A loss peak (mostly the Si-H stretch of SiH bonded to three Si) in the infrared difference spectrum (after less before, reacting groups only, field normal to the surface, 20 cm-1 line width) of the step BH3(g) + H* → BH2* + H2(g) (at a surface Si atom) on hydrogen-covered 2×1 silicon (001) surface (2.4 nm² cell) was studied in r²SCAN+rVV10 (remark: the product may have lower forms), where its ω_harm equals 2157 1/cm.

Within r²SCAN+rVV10, a gain peak (mostly the bend of OH bonded to Hf and Si) in the infrared difference spectrum (after less before, reacting groups only, field normal to the surface, 20 cm-1 line width) of the step O-HfCl3* + H2S → O-HfCl2(SH)* + HCl (earlier: HfCl4 binds at O-H and loses Cl as HCl) on α-cristobalite SiO2(101) with 4.9 single silanols per nm² (1.6 nm² cell) (remark: such values missed their lab check in r2SCAN+rVV10; the product may have lower forms) is found to have an ω_harm of 1101 1/cm.

Within HSE06 at r²SCAN's lattice, a nearest-neighbor B_Si–H_i pair in beta-silicon nitride (#176) (charge 0, C1 symmetry, local vibrational mode: the 2nd highest of 4, a bend or wag of H across its bond to N) is found to have a harmonic vibrational wavenumber of 1225 1/cm.